Simulation summary

We ran transition-state theory on r2SCAN+rVV10 (no better than guessing on published processes) on the initial uptake of HfCl4 after the inhibitor butylphosphonic acid (100 Pa; a layer with a one-molecule gap in each cell wherever it stays) on bare Cu(111) as against amorphous Ta2O5 with 4.7 × 10¹⁴ OH/cm² (P_prec = 10 Pa) (remark: this method missed its lab check on sticking probabilities; first steps on ideal surfaces, not a film's selectivity; one patch of a glass that a learned potential made; the slab has a lower form; this approach missed its lab check on selectivity; uptake on Cu(111) is rough; uptake on Ta2O5 is rough) and found that its base-10 logarithm of the uptake rate on Cu(111) relative to Ta2O5 at 150 °C is -9.8, its base-10 logarithm of the uptake rate on Cu(111) relative to Ta2O5 at 250 °C is -8.8 and its base-10 logarithm of the uptake rate on Cu(111) relative to Ta2O5 at 350 °C is -8.1.